We ran r2SCAN linear response on hexagonal BaReO$_3$ [P6$_3$/mmc] and found that its energy width of the spin-wave dispersion from a linear-response (LR) calculation is 373 meV. When orthorhombic UNBr [Cmme] is calculated with r2SCAN+rVV10 (remark: the magnetic order is undecided), the magnetic moment is 0.67 Bohr magnetons per atom. When rhombohedral MgSeO$_3$·6H$_2$O [R3] is calculated with r2SCAN+rVV10, the formation energy from the elements is -1.23 eV per atom. In experiments on MgSeO3·6H2O (R3), the formation enthalpy is -2707.2 kJ/mol for MgSeO3(H2O)6, or -1.2199 eV/atom (single crystal, 298.15 K, solution calorimetry). When orthorhombic RbLu$_2$F$_7$ [Imma] is calculated with r2SCAN+rVV10, the crystallographic density D$_x$ is 6.25 g cm⁻³, the energy above the lowest-energy combination of other phases is 189 meV atom⁻¹ and the cohesive energy E$_c$ is 5.64 eV per atom. When Rb6C36ClF5 [Pm] (no spin) is calculated with r2SCAN+rVV10, the calculated direct gap E$_g$^dir is 0.06 eV. We ran HSE on monoclinic I$_2$O$_5$ [Pc] and found that its calculated direct gap E$_g$^dir is 4.46 eV. We ran r2SCAN+U on monoclinic Ba$_2$Co$_2$O$_5$ [C2] and found that its average volume per atom is 15.7 Å³ per atom. When triclinic Ag$_2$IrO$_2$(AsO$_4$) [P$\bar{1}$] is calculated with r²SCAN, the maximum atomic magnetic moment μ$_{max}$ is 0.59 Bohr magnetons, the magnetization is 0.00 T and the energy by which FM order is favored over the best competing order is -6.3 meV per magnetic atom. We ran r2SCAN+rVV10 on trigonal KMgAlWO$_6$ [P312] and found that its formation energy from the elements is -2.64 eV per atom. We ran r2SCAN+rVV10 on cubic Cs$_2$WO$_4$ [Fd$\bar{3}$m] and found that its shear modulus is 18 GPa and its Young's modulus (Y) is 48 GPa. When tetragonal CsNaCdTe$_2$ [I$\bar{4}$m2] is calculated with HSEsol, the calculated direct gap E$_g$^dir is 1.94 eV, the crystallographic density D$_x$ is 4.92 g cm⁻³ and the energy above the lowest-energy combination of other phases is 7 meV atom⁻¹. When monoclinic Mn$_2$RhO$_6$ [C2/m] is calculated with r2SCAN+U, the average volume per atom is 10.1 Å³ per atom. When CoPdO$_2$ delafossite is calculated with GGA-PBE, the magnetic moment is 0.00 Bohr magnetons per atom. We ran r²SCAN on cubic PuNi [Fd$\bar{3}$m] and found that its crystallographic density D$_x$ is 16.43 g cm⁻³, its cohesive energy E$_c$ is 4.13 eV per atom and its electronic density of states at the Fermi level N(E$_F$) is 1.39 per eV per atom. In experiments on PuNi (TlI type, Cmcm), the density is 12.9 g/cm³ (X-ray). We ran HSEsol on SrAuAs [P63/mmc] and found that its magnetic moment is 0.00 Bohr magnetons per atom. When AcTeF [P-6m2] is calculated with r2SCAN+rVV10, the average volume per atom is 26.3 Å³ per atom.